First-principles data

Al2B2PN3 (space group P-6m2) was studied in LDA (remark: doubtful: it includes the strain energy of another functional's geometry), where its mixing energy relative to AlBN2 and AlBP2 in the P-6m2 structure equals 1115 meV/atom.